| crystal | space group | system | method | remark | result |
|---|---|---|---|---|---|
| ordered In0.5GaAl0.5PN | Pmm2, orthorhombic | - | r2SCAN meta-GGA | - | average bond length from P to its 4 closest atoms 2.346 Å |
| In2Si | I4/mcm, tetragonal | - | GGA-PBEsol | - | product of resistivity and electron mean free path along the c direction 6.584 10⁻¹⁶ Ω m² |
| Zr2CuAl | I4/mmm, tetragonal | - | PET-MAD-S 1.6 (machine-learned potential) | - | bulk modulus 105 GPa |
| Ga5AlN6 | Cmmm | +2% biaxial strain in the (001) plane | MS-B86bl | - | computed band-gap energy 0.6 eV |
| Al6P3As2Sb | Pmm2, orthorhombic | - | r2SCAN meta-GGA | - | frequency of the lowest Γ-point optical mode (negative values denote imaginary frequencies) 61.37 cm⁻¹; average κL at 300 K 35.10 W/m·K; average lattice thermal conductivity of the isotopically pure crystal at 300 K 35.43 W/m·K |
| RbLaSTe | R3m, rhombohedral | - | r2SCAN meta-GGA | - | frequency of the lowest Γ-point optical mode (negative values denote imaginary frequencies) 67.34 cm⁻¹; average κL at 300 K 2.019 W/m·K; phonon thermal conductivity κph in the plane normal to c at 300 K 2.435 W/m·K; lattice thermal conductivity parallel to c (300 K) 1.186 W/m·K; average lattice thermal conductivity of the isotopically pure crystal at 300 K 2.038 W/m·K |
| SnAs2Se4 | R-3m, rhombohedral | - | rVV10 | doubtful: the gap is so narrow that the bands may be crossed or inverted | computed band-gap energy 0.1 eV |
| LuY2N3 | Imm2, orthorhombic | - | MVS | - | direction-averaged hole mass mh (harmonic mean) 1.460 mₑ |